Simulation summary

formula; space group; case; method; N(E) within ~0.4 eV of EF [states/eV per atom]
Ti2Co3Al3; P4mm; -; HISS; 0.364
BaIr2BP; I4mm, #107; neutral vacant iridium site, 25-atom supercell; vdW-DF; 0.371
Cu3Au-type TiPt3; -; yttrium substituting for titanium, 1/8 substitution; PBEsol; 0.534
InBPAs; Pmm2, #25; neutral vacant indium site, 32-atom supercell; TM; 0.168
PtTa2S2Se4; -; sheet; r²SCAN+rVV10; 0.133
Rh3Bi2S2; R-3m, #166; neutral vacant bismuth site (6-fold site), 28-atom supercell; PBEsol; 0.549
ScHfSb; P4/nmm, #129; neutral antimony on the scandium site, 24-atom supercell; r²SCAN+SOC; 0.768
Ta3Pd7Au2; I4/mmm, #139; tungsten substituting for tantalum (next to 12 Pd), 1/6 substitution; HSE06; 0.412
Y5Sn3; P63/mcm, #193; lanthanum substituting for yttrium (15-fold site), 1/20 substitution; BEEF-vdW; 0.730
VMoRu; P4/nmm, #129; -; HSE06; 0.481
Re3P4; P-1, #2; neutral vacant phosphorus site (next to 1 P and 4 Re), 35-atom supercell; HISS; 0.268
Ti4Ru3Cu; Pmmm, #47; tantalum substituting for titanium (next to 4 Cu and 4 Ru), 1/16 substitution; r²SCAN+SOC; 0.546
Ba2Ir3O9; I23, #197; yttrium substituting for barium, 1/4 substitution; PBEsol; 0.651
TiTa4NbC6; P3m1, #156; neutral vacant carbon site (site 1 of 6), 48-atom supercell; HSE06; 0.258
Ba5Al6; P-6m2; -; BEEF-vdW; 0.687
NbPdSi; Pnma, #62; -; HISS; 0.395